Calculated properties

1. Co2Si (Pnma), no spin: r²SCAN+rVV10 (remark: doubtful: it includes the strain energy of another functional's geometry) relative energy (reference: run with ferromagnetic initial moments) 65.40 meV per Co atom
2. Co3In2Te2 (R-3m), no spin: BLYP (remark: doubtful: it includes the strain energy of another functional's geometry) relative energy (reference: run with ferromagnetic initial moments) 48.42 meV per Co atom